Computed values

At the r2SCAN+rVV10 level, the (110) YTh<sub>2</sub>Sn<sub>2</sub>S<sub>3</sub> surface (I4/mmm, #139) shows a surface formation energy of 1.03 J m⁻².
At the r²SCAN level, LiBe<sub>2</sub>AlS<sub>4</sub> (Pmn2<sub>1</sub>, #31) shows a bulk modulus B<sub>0</sub> of 72 GPa.
At the r²SCAN level, the (110) YHf<sub>2</sub>N<sub>3</sub> surface (I4/mmm, #139) shows an electron work function of 1.70 eV.
According to r2SCAN+rVV10, AsPo<sub>2</sub> (P2<sub>1</sub>/c, #14) has a theoretical density of 8.27 g/cm³, an energy relative to competing phases of 111 meV atom⁻¹ and a cohesive energy per atom of 2.55 eV per atom.